proton dissociation step [In(C₂H₄NO₂)(H₂O)₄]^2+ <=> [In(C₂H₄NO₂)(OH)(H₂O)₃]^+ + H^+ in water, ligand, in any protonation state: glycinate by LC-ωPBE-D3(BJ)/SMD//B3LYP-D4 with no outer waters and a literature proton hydration energy (remark: the same calculation in ωB97M-V/SMD missed its lab check; the method's mean absolute error on like measurements is 4.1 log units) => acid dissociation exponent at 25 °C 2.7
[Cu(C₂H₃O₂)(H₂O)] = [Cu(C₂H₃O₂)(OH)]⁻ + H⁺ in aqueous solution, ligand, in any protonation state: acetate by ωB97M-V/C-PCM//B3LYP-D4 with no outer waters and a literature proton hydration energy (remark: the same calculation in ωB97M-V/SMD missed its lab check) => acid dissociation exponent at 25 °C 8.4
the aqueous equilibrium [TiO(H2O)5]²⁺ ⇌ [Ti(OH)3(H2O)3]⁺ + H⁺ by DLPNO-CCSD(T)/CBS//B3LYP-D4 plus ωB97M-V/SMD solvation with no outer waters and a literature proton hydration energy (remark: the same calculation in ωB97M-V/SMD missed its lab check; the method's mean absolute error on like measurements is 4.4 log units) => acid dissociation exponent at 25 °C 6.0
aqueous equilibrium [La(NH3)(H2O)7]³⁺ + H2O ⇌ [La(NH3)(OH)(H2O)7]²⁺ + H⁺ by LC-ωPBE-D3(BJ)/SMD//B3LYP-D4 with no outer waters and a literature proton hydration energy (remark: the same calculation in ωB97M-V/SMD missed its lab check; the method's mean absolute error on like measurements is 4.1 log units) => acid dissociation exponent at 25 °C 14.9
proton dissociation step [Ga(H₂PO₄)(H₂O)₅]^2+ <=> [Ga(H₂PO₄)(OH)(H₂O)₄]^+ + H^+ in water, ligand, in any protonation state: phosphate by ωB97M-V/SMD//B3LYP-D4 with 12 explicit outer waters plus a DLPNO-CCSD(T) correction found without them (remark: the same calculation in ωB97M-V/SMD missed its lab check; the method's mean absolute error on like measurements is 1.9 log units) => acid dissociation exponent at 25 °C 5.7
uptake of one H₂O molecule by [SiF(OH)₃](aq) yielding [SiF(OH)₄]⁻(aq) plus H⁺(aq) by r2SCAN-D4/SMD//B3LYP-D4 with no outer waters and a literature proton hydration energy (remark: the same calculation in ωB97M-V/SMD missed its lab check; the method's mean absolute error on like measurements is 4.0 log units) => acid dissociation exponent at 25 °C 10.6
[WO₂(C₂H₄O₂)(OH)₂(H₂O)] = [WO₂(C₂H₃O₂)(OH)₂(H₂O)]⁻ + H⁺ in aqueous solution, ligand, in any protonation state: acetate by ωB97M-V/SMD//B3LYP-D4 with no outer waters and a literature proton hydration energy (remark: this method missed its lab check; the method's mean absolute error on like measurements is 4.1 log units) => acid dissociation exponent at 25 °C 0.1, standard Gibbs free energy of reaction at 25 °C 0.5 kJ mol⁻¹
the aqueous equilibrium [Sb(H3SiO4)(OH)2(H2O)] ⇌ [Sb(H2SiO4)(OH)2(H2O)]⁻ + H⁺, ligand, in any protonation state: silicate by LC-ωPBE-D3(BJ)/SMD//B3LYP-D4 with no outer waters and a literature proton hydration energy (remark: the same calculation in ωB97M-V/SMD missed its lab check; the method's mean absolute error on like measurements is 4.1 log units) => acid dissociation exponent at 25 °C 13.3
the aqueous equilibrium [YF2(H2O)6]⁺ ⇌ [YF2(OH)(H2O)4] + H2O + H⁺ by LC-ωPBE-D3(BJ)/SMD//B3LYP-D4 with no outer waters and a literature proton hydration energy (remark: the same calculation in ωB97M-V/SMD missed its lab check; the method's mean absolute error on like measurements is 4.1 log units) => acid dissociation exponent at 25 °C 11.9
[As(OH)₃] = [AsO(OH)₂]⁻ + H⁺ in aqueous solution by LC-ωPBE-D3(BJ)/SMD//B3LYP-D4 with no outer waters and a literature proton hydration energy (remark: the same calculation in ωB97M-V/SMD missed its lab check; the method's mean absolute error on like measurements is 4.1 log units) => acid dissociation exponent at 25 °C 15.6
the aqueous equilibrium [Fe(C2O4)(H2O)4]⁺ ⇌ [Fe(C2O4)(OH)(H2O)3] + H⁺, ligand, in any protonation state: oxalate by r2SCAN-D4/SMD//B3LYP-D4 with no outer waters and a literature proton hydration energy (remark: the same calculation in ωB97M-V/SMD missed its lab check; the method's mean absolute error on like measurements is 4.0 log units) => acid dissociation exponent at 25 °C -0.6
reaction [VOCl(OH)(H₂O)₃]⁺(aq) ⇌ [VO₂Cl(H₂O)₃](aq) + H⁺(aq) by r2SCAN-D4/SMD//B3LYP-D4 with 12 explicit outer waters (remark: the same calculation in ωB97M-V/SMD missed its lab check; the method's mean absolute error on like measurements is 2.6 log units) => acid dissociation exponent at 25 °C -1.3
protolytic equilibrium [Ti(OH)₃(H₂O)₃] ⇌ H⁺ + [Ti(OH)₄(H₂O)]⁻ + H₂O in aqueous medium by ωB97M-V/SMD//B3LYP-D4 with no outer waters and a literature proton hydration energy (remark: this method missed its lab check; the method's mean absolute error on like measurements is 4.1 log units) => acid dissociation exponent at 25 °C 9.0, standard Gibbs free energy of reaction at 25 °C 51.3 kJ mol⁻¹
solution equilibrium C₂HF₃O₂ ⇄ C₂F₃O₂⁻ + H⁺ (solvent: water), ligand, in any protonation state: trifluoroacetate by DLPNO-CCSD(T)/CBS//B3LYP-D4 plus ωB97M-V/SMD solvation with no outer waters and a literature proton hydration energy (remark: the same calculation in ωB97M-V/SMD missed its lab check; the method's mean absolute error on like measurements is 3.2 log units) => acid dissociation exponent at 25 °C -0.6
[NbO(C₂H₄NO₂)(OH)₂(H₂O)] = [NbO(C₂H₄NO₂)(OH)₃]⁻ + H⁺ in aqueous solution, ligand, in any protonation state: glycinate by LC-ωPBE-D3(BJ)/SMD//B3LYP-D4 with no outer waters and a literature proton hydration energy (remark: the same calculation in ωB97M-V/SMD missed its lab check; the method's mean absolute error on like measurements is 4.1 log units) => acid dissociation exponent at 25 °C 9.8
aqueous deprotonation HS₂O₃⁻ → S₂O₃²⁻ + H⁺, ligand, in any protonation state: thiosulfate by DLPNO-CCSD(T)/CBS//B3LYP-D4 plus ωB97M-V/SMD solvation with no outer waters and a literature proton hydration energy (remark: the same calculation in ωB97M-V/SMD missed its lab check; the method's mean absolute error on like measurements is 3.2 log units) => acid dissociation exponent at 25 °C 9.7
aqueous deprotonation with ligand loss [Ag(C₂H₃N₃)(H₂O)₂]⁺ → [Ag(C₂H₂N₃)(H₂O)] + H₂O + H⁺, ligand, in any protonation state: 1,2,4-triazole by PBE0-D3(BJ)/SMD//B3LYP-D4 with 12 explicit outer waters (remark: the same calculation in ωB97M-V/SMD missed its lab check; the method's mean absolute error on like measurements is 2.2 log units) => acid dissociation exponent at 25 °C 1.8
[SbF(OH)₂(H₂O)] = [SbF(OH)₃]⁻ + H⁺ in aqueous solution by ωB97M-V/SMD//B3LYP-D4 with no outer waters and a literature proton hydration energy (remark: this method missed its lab check; the method's mean absolute error on like measurements is 4.1 log units) => acid dissociation exponent at 25 °C 8.4, standard Gibbs free energy of reaction at 25 °C 48.1 kJ mol⁻¹
[Al(C₆H₅O₇)(H₂O)₃] = [Al(C₆H₅O₇)(OH)(H₂O)₂]⁻ + H⁺ in aqueous solution, ligand, in any protonation state: citrate by PBE0-D3(BJ)/SMD//B3LYP-D4 with 12 explicit outer waters (remark: the same calculation in ωB97M-V/SMD missed its lab check; the method's mean absolute error on like measurements is 2.2 log units) => acid dissociation exponent at 25 °C 4.9
reaction [Ru(C₆H₄O₂)(H₂O)₄]⁺(aq) ⇌ [Ru(C₆H₄O₂)(OH)(H₂O)₃](aq) + H⁺(aq), ligand, in any protonation state: catecholate by LC-ωPBE-D3(BJ)/SMD//B3LYP-D4 with no outer waters and a literature proton hydration energy (remark: the same calculation in ωB97M-V/SMD missed its lab check; the method's mean absolute error on like measurements is 4.1 log units) => acid dissociation exponent at 25 °C 3.1
dissociation of [Co(C₂H₅O₇P₂)(H₂O)₄]⁻ into [Co(C₂H₄O₇P₂)(H₂O)₄]²⁻ and H⁺ in water, ligand, in any protonation state: 1-hydroxyethane-1,1-diphosphonate by LC-ωPBE-D3(BJ)/SMD//B3LYP-D4 with no outer waters and a literature proton hydration energy (remark: the same calculation in ωB97M-V/SMD missed its lab check; the method's mean absolute error on like measurements is 4.1 log units) => acid dissociation exponent at 25 °C 11.6
[MoO₂Cl(OH)(H₂O)₂](aq) ⇌ [MoO₃Cl]⁻(aq) + 2 H₂O + H⁺(aq) by ωB97M-V/SMD//B3LYP-D4 with no outer waters and a literature proton hydration energy (remark: this method missed its lab check; the method's mean absolute error on like measurements is 4.1 log units) => acid dissociation exponent at 25 °C -4.5, standard Gibbs free energy of reaction at 25 °C -26.0 kJ mol⁻¹
aqueous equilibrium [Bi(C3H4N2)(H2O)7]³⁺ ⇌ [Bi(C3H4N2)(OH)(H2O)4]²⁺ + 2 H2O + H⁺, ligand, in any protonation state: pyrazole by ωB97M-V/SMD//B3LYP-D4 with 12 explicit outer waters (remark: this method missed its lab check; the method's mean absolute error on like measurements is 1.6 log units) => acid dissociation exponent at 25 °C 3.2, standard Gibbs free energy of reaction at 25 °C 18.4 kJ mol⁻¹
[Pd(OH)₂(H₂O)₂] = [Pd(OH)₃(H₂O)]⁻ + H⁺ in aqueous solution by DLPNO-CCSD(T)/CBS//B3LYP-D4 plus ωB97M-V/SMD solvation with no outer waters and a literature proton hydration energy (remark: the same calculation in ωB97M-V/SMD missed its lab check; the method's mean absolute error on like measurements is 4.4 log units) => acid dissociation exponent at 25 °C 11.6